Q: What does HSE06 give for the point defect V_Si× in ZnSiO3 (space group Pnma) (simulation box of 40 atoms)?
A: The total spin moment per cell is 4 μB and the maximum spin magnetic moment on a single atom is 0.338 μB.

Task: estimate the SCAN result for a neutral Cu interstitial in NiPtF6 (space group R-3) (32-atom cell).
Answer: total spin moment per cell 7 μB and maximum spin magnetic moment on a single atom 1.729 μB

Q: What does PBEsol+SOC give for a neutral Sc vacancy (site 3 of 4) in Sc5Al3N8 (space group P4mm) (32-atom cell) (remark: doubtful)?
A: The total spin moment per cell is 0.122 μB, the maximum spin magnetic moment on a single atom is 0.084 μB and the maximum on-site orbital magnetic moment (absolute value) is 0.000 μB.

Q: What does r²SCAN give for the point defect V_Mg× in Zn2MgS2Se (space group Cm) (simulation box of 36 atoms) (remark: doubtful: the moment doesn't fit the electron count, so bands are partly filled on this k-mesh)?
A: The total spin moment per cell is 1.888 μB and the maximum spin magnetic moment on a single atom is 0.328 μB.

Q: What does PBEsol give for the point defect Ti_In in Li2InAlSe4 (lithium indium aluminum selenide) (space group I-42m) (1-in-4 replacement)?
A: The total spin moment per cell is 0.995 μB and the maximum spin magnetic moment on a single atom is 0.789 μB.

Task: estimate the r2SCAN+D3(BJ)-ATM result for the point defect O_Cl in K3YCl6 (potassium yttrium chloride) (space group R-3) (1-in-24 replacement).
Answer: total spin moment per cell 1 μB and maximum spin magnetic moment on a single atom 0.871 μB

Task: estimate the vdW-DF result for Re substituting for Ti in rutile TiO2 (space group P42/mnm) (1 in 16).
Answer: total spin moment per cell 3 μB and maximum spin magnetic moment on a single atom 1.800 μB

Task: estimate the r²SCAN result for the point defect V_Ni× (site 2 of 3) in Ni5Si (nickel silicide) (space group Pmmn) (simulation box of 24 atoms) (remark: doubtful).
Answer: total spin moment per cell 5.724 μB

Q: What does LDA give for the point defect Re_Mn in W-Mn-Al compound WMn4Al (space group F-43m) (1-in-16 replacement) (remark: doubtful)?
A: The total spin moment per cell is 0.015 μB.

Q: What does r²SCAN give for the point defect N_S (4-fold site) in Sc2MnS4 (scandium manganese sulfide) (space group C2/m) (1-in-16 replacement)?
A: The total spin moment per cell is 1 μB and the maximum spin magnetic moment on a single atom is 4.395 μB.

Task: estimate the r2SCAN+D4 result for Cu substituting for Cd in Ag2CdSiSSe3 (space group Cm) (1 in 4) (remark: doubtful: the moment doesn't fit the electron count, so bands are partly filled on this k-mesh).
Answer: total spin moment per cell 0.659 μB and maximum spin magnetic moment on a single atom 0.199 μB

Task: estimate the AM05 result for the point defect Mo_Ga in rock-salt GaN (1-in-27 replacement) (remark: doubtful: the moment doesn't fit the electron count, so bands are partly filled on this k-mesh).
Answer: total spin moment per cell 2.574 μB and maximum spin magnetic moment on a single atom 1.934 μB

Task: estimate the PBEsol+SOC result for the point defect C_S (site 4 of 5) in 15R-ZnS (C doping level: 20%) (remark: doubtful).
Answer: total spin moment per cell 0.390 μB, maximum spin magnetic moment on a single atom 0.115 μB and maximum on-site orbital magnetic moment (absolute value) 0.000 μB

Task: estimate the MS-PBEl result for the point defect Pb_As (site 1 of 2) in Rb2As2SSe3 (space group P1) (1-in-8 replacement).
Answer: total spin moment per cell 0.999 μB and maximum spin magnetic moment on a single atom 0.178 μB

Q: What does r2SCAN+D3(BJ)-ATM give for a neutral Sc vacancy (site 1 of 2) in Sc2BiSbTe6 (space group Cm) (30-atom cell) (remark: doubtful: the moment doesn't fit the electron count, so bands are partly filled on this k-mesh)?
A: The total spin moment per cell is 2.778 μB and the maximum spin magnetic moment on a single atom is 0.465 μB.

Q: What does vdW-DF-cx give for N substituting for O in CaOF (space group C2/m) (12.5% N)?
A: The total spin moment per cell is 1 μB and the maximum spin magnetic moment on a single atom is 0.638 μB.

Q: What does r²SCAN give for N substituting for O in SrRuOsO6 (space group P312) (5.56% N) (remark: doubtful)?
A: The total spin moment per cell is 1 μB and the maximum spin magnetic moment on a single atom is 1.450 μB.

Task: estimate the r2SCAN+rVV10 result for the point defect Ni_Nb× (site 2 of 2) in Nb3Ni5Sb5 (niobium nickel antimonide) (space group C2) (simulation box of 26 atoms) (remark: doubtful: the moment doesn't fit the electron count, so bands are partly filled on this k-mesh).
Answer: total spin moment per cell 1.422 μB and maximum spin magnetic moment on a single atom 0.797 μB

Task: estimate the PBEsol result for the point defect V_K× in KRb2At3 (space group P-3m1) (simulation box of 24 atoms) (remark: doubtful: the moment doesn't fit the electron count, so bands are partly filled on this k-mesh).
Answer: total spin moment per cell 0.720 μB and maximum spin magnetic moment on a single atom 0.093 μB

Task: estimate the rVV10 result for Ge substituting for Ga in In5GaTeSe5 (space group P3m1) (1 in 4) (remark: doubtful: the moment doesn't fit the electron count, so bands are partly filled on this k-mesh).
Answer: total spin moment per cell 0.556 μB and maximum spin magnetic moment on a single atom 0.081 μB

Task: estimate the r²SCAN result for Bi substituting for Pt (site 4 of 4) in a sheet of Pt4S3Se5 (12.5% Bi) (remark: doubtful).
Answer: total spin moment per cell 1 μB

Task: estimate the LDA result for the point defect Pd_Ru in RuTlF6 (ruthenium thallium fluoride) (space group R-3) (1-in-4 replacement).
Answer: total spin moment per cell 8 μB and maximum spin magnetic moment on a single atom 1.829 μB

Task: estimate the PBEsol result for the point defect V_H× in SrLi2AsH (space group Cmcm) (simulation box of 40 atoms).
Answer: total spin moment per cell 1 μB and maximum spin magnetic moment on a single atom 0.058 μB

Q: What does r2SCAN+rVV10 give for the point defect V_Co× in a sheet of CoCl3 (cobalt chloride) (simulation box of 32 atoms) (remark: doubtful: the cell isn't fully relaxed)?
A: The total spin moment per cell is 7 μB and the maximum spin magnetic moment on a single atom is 2.858 μB.

Task: estimate the r²SCAN result for In substituting for Ca (site 1 of 3) in Ca5MgS6 (space group C2/m) (5% In).
Answer: total spin moment per cell 1 μB and maximum spin magnetic moment on a single atom 0.348 μB

Q: What does PBEsol give for the point defect Hf_Al in AgAlTe2 (silver aluminum telluride) (space group I-42d) (1-in-10 replacement) (remark: doubtful: the moment doesn't fit the electron count, so bands are partly filled on this k-mesh)?
A: The total spin moment per cell is 0.782 μB and the maximum spin magnetic moment on a single atom is 0.370 μB.

Task: estimate the PBEsol result for the point defect V_Zr× (8-fold site) in Zr3SiO8 (space group I-42m) (simulation box of 24 atoms).
Answer: total spin moment per cell 4 μB and maximum spin magnetic moment on a single atom 0.401 μB

Q: What does r²SCAN give for Hf substituting for Zr in ZrMoO4 (space group I41/amd) (1 in 4)?
A: The total spin moment per cell is 8 μB and the maximum spin magnetic moment on a single atom is 1.445 μB.

Task: estimate the SCAN result for the point defect Fe_Si in Si2CN4 (space group Pc) (1-in-8 replacement).
Answer: total spin moment per cell 4 μB and maximum spin magnetic moment on a single atom 3.735 μB

Q: What does PBEsol give for the point defect Ga_Zn in ilmenite-type TiZnO3 (space group R-3) (1-in-8 replacement)?
A: The total spin moment per cell is 1 μB and the maximum spin magnetic moment on a single atom is 0.099 μB.

Task: estimate the r²SCAN result for the point defect P_O in AlNbO4 (aluminum niobium oxide) (space group F-43m) (1-in-16 replacement).
Answer: total spin moment per cell 1 μB

Task: estimate the PBEsol result for a neutral P vacancy (site 5 of 5) in In2Al4P5As (space group P3m1) (48-atom cell) (remark: doubtful: the moment doesn't fit the electron count, so bands are partly filled on this k-mesh).
Answer: total spin moment per cell 0.556 μB and maximum spin magnetic moment on a single atom 0.047 μB